{"formula": "La2MgMnO6", "sg": "R-3", "case": "at 600 K", "xc": "r2SCAN+U", "lattice contribution to the thermal conductivity parallel to a [W/mK]": 1.6, "lattice thermal conductivity along the b axis [W/mK]": 1.6, "κ_lat (c axis) [W/mK]": 1.8}
{"formula": "CsCeHg2Br8", "sg": "P-1", "xc": "r2SCAN+rVV10", "Vzz(Hg) [×10²¹ V/m²]": -34.3, "Hg quadrupolar asymmetry parameter ηQ": 0.34}
{"formula": "BaZn2(PO4)2", "sg": "P21/c", "case": "at 300 K", "xc": "DFT-r2SCAN", "lattice thermal conductivity along the a axis within a single 100 nm grain [W/mK]": 1.1, "single-grain lattice thermal conductivity κl (b axis, 100 nm grain) [W/mK]": 1.1, "κL along c in a single 100 nm grain [W/mK]": 1.2}
{"formula": "NbV5C3", "sg": "C2/m", "xc": "DFT-r2SCAN", "ħω of the lowest plasmon [eV]": 12.91, "width of the photon-energy range with hyperbolic dispersion [eV]": 0.00}
{"formula": "Gd2IrO6", "sg": "P212121", "xc": "DFT-r2SCAN", "Vzz(Ir) [×10²¹ V/m²]": -7.34, "Ir quadrupolar asymmetry parameter ηQ": 0.67, "magnitude of e²qQ/h at the Ir site [MHz]": 145, "highest Ir NQR frequency [MHz]": 77.6}
{"formula": "Sb4Se3S3", "sg": "P21/m", "xc": "r2SCAN+rVV10 and r2SCAN", "conduction-band polaron mass [m_e]": 0.66}
{"formula": "La8CuAu2", "sg": "C2/m", "xc": "DFT-r2SCAN", "magnitude of e²qQ/h at the Au site [MHz]": 282, "highest Au NQR frequency [MHz]": 143}
{"formula": "CuSiAsS", "sg": "R3m", "xc": "GW (G₀W₀@r2SCAN)", "calculated minimum direct band gap [eV]": 1.37, "bandgap calculated with spin–orbit coupling (SOC) [eV]": 1.11, "calculated smallest direct gap including spin–orbit coupling (SOC) [eV]": 1.37}